Computed values

Within r²SCAN, Zr$_{6}$CuIn$_{2}$ (#189) is found to have a mean Bader effective charge Q$_{B}$ of Zr of 0.85 e, a mean Bader effective charge Q$_{B}$ of Cu of -1.96 e and a mean Bader effective charge Q$_{B}$ of In of -1.58 e. Ca2Ge2Bi (Cmmm) was studied in r²SCAN+rVV10, where its computed band gap with SOC equals 0.00 eV. KTlTeO$_{3}$ (#147) was studied in r²SCAN, where its magnitude of e²qQ/h at the O site equals 6.31 MHz and its highest NQR transition frequency for O equals 1.89 MHz. Within r²SCAN, SrMgBiH (#129) is found to have an elastic shear modulus of 24.8 GPa, a Young's modulus (Y) of 60.3 GPa, a Poisson's ratio of 0.22, a density of 5.52 g/cm^3, a bulk modulus (K) of 34.1 GPa and a universal anisotropy factor A$_{U}$ of 0.56. Within r²SCAN+rVV10, Tl$_{3}$PbPu$_{2}$Te$_{6}$ (#12) is found to have a largest local spin moment inside an integration sphere of 4.80 Bohr magnetons. Within r²SCAN, TiPd$_{14}$In (#123) is found to have a minimum Ti–Pd interatomic distance of 2.72 Å, a NN Pd–Pd separation of 2.75 Å and a minimum Pd–In interatomic distance of 2.78 Å. Within r²SCAN, elpasolite Cs$_{2}$KAlF$_{6}$ is found to have an average Bader volume of Cs of 32.5 Å^3, an average Bader volume of K of 18.1 Å^3, an average Bader volume of Al of 3.1 Å^3 and an average Bader volume of F of 14.7 Å^3. Within r²SCAN, Y$_{3}$CoNi (#12) (remark: metallic, and in good metals electrons carry most of the heat) is found to have a ratio of bulk to shear moduli (K/G) of 2.48, a longitudinal sound velocity of 3.94 km s⁻¹, a transverse acoustic velocity of 2.02 km s⁻¹, a mean sound velocity v$_{m}$ of 2.26 km s⁻¹, a Debye temperature (Θ$_{D}$) of 237 K and a minimum lattice contribution to the thermal conductivity of 0.55 W m⁻¹ K⁻¹. Within r²SCAN, Sr$_{2}$CaMg$_{6}$ (#191) is found to have an intraband plasma frequency of 3.89 eV, a √⟨v_F²⟩ of 4.71 ×10⁵ m/s, an interconnect figure of merit ρλ of 18.8 ×10⁻¹⁶ Ω m², a minimum plasma frequency of 3.61 eV, a maximum plasma frequency of 4.40 eV and a ρλ product along the best axis of 15.4 ×10⁻¹⁶ Ω m². Within r²SCAN+rVV10, C$_{26}$H$_{42}$Cl$_{4}$N$_{4}$O (#1) is found to have a minimum H–O interatomic distance of 0.98 Å, a minimum H–N interatomic distance of 1.05 Å, a minimum C–H interatomic distance of 1.08 Å, a NN C–C separation of 1.38 Å and a minimum H–Cl interatomic distance of 1.97 Å. Within r²SCAN, ScHfCoSi$_{2}$ (#12) is found to have an on-site magnetic moment m_Co of 0.64 Bohr magnetons. Within r²SCAN, CaAu$_{4}$In (#63) is found to have a volume per atom of 20.9 Å^3/atom. Sr$_{8}$As$_{5}$H (#82) was studied in r²SCAN+rVV10, where its mean Bader effective charge Q$_{B}$ of Sr equals 1.38 e, its mean Bader effective charge Q$_{B}$ of As equals -2.04 e and its mean Bader effective charge Q$_{B}$ of H equals -0.82 e. LaGa2Ge (P4/mmm) was studied in r²SCAN, where its real permittivity ε′ at 633 nm equals -17 and its absorptive part ε$_{2}$ of the complex permittivity for 633 nm light equals 28. Ba$_{7}$Ru$_{4}$O$_{15}$Cl$_{2}$ (#166) was studied in r²SCAN, where its interband imaginary permittivity ε″ at 0.5 eV equals 0.51, its interband imaginary permittivity ε″ at 0.75 eV equals 0.69, its interband imaginary permittivity ε″ at 1 eV equals 1.6, its interband imaginary permittivity ε″ at 1.25 eV equals 2.6, its interband imaginary permittivity ε″ at 1.5 eV equals 3.5 and its interband imaginary permittivity ε″ at 2 eV equals 0.42. Within r²SCAN, Sc2Au3Zn5 (Cmc21) is found to have a Fermi-level DOS projected onto Sc 3d orbitals (per eV per Sc atom) of 0.90, a Fermi-level DOS projected onto Au 5d orbitals (per eV per Au atom) of 0.054 and a Fermi-level DOS projected onto Zn 3d orbitals (per eV per Zn atom) of 0.006.